First-principles data

Formula & Symmetry & System & Functional & Remark & N(E) within ~0.2 eV of E$_{F}$ [states/eV per atom] \\
\hline
TaPbSe2 & P-6m2 & (11-20) surface, 5.1 Å film & LDA & doubtful & 0.608 \\